When UPbLiS4 (space group Imma) is calculated with r²SCAN, the mean Bader charge (Li) is 0.91 e, the mean Bader charge (Pb) is 1.15 e, the mean Bader charge (U) is 2.19 e and the mean Bader charge (S) is -1.06 e.
We ran r²SCAN on C14 Mg2Y and found that its mean Bader charge (Y) is 1.14 e.
When K6Be4O19C6 (space group R-3) is calculated with r²SCAN, the mean Bader charge (K) is 0.89 e, the mean Bader charge (Be) is 1.76 e, the mean Bader charge (C) is 2.36 e and the mean Bader charge (O) is -1.40 e.
When Co8MnLa3 (space group R3m) is calculated with r²SCAN, the mean Bader charge (La) is 1.10 e, the mean Bader charge (Mn) is 0.42 e and the mean Bader charge (Co) is -0.46 e.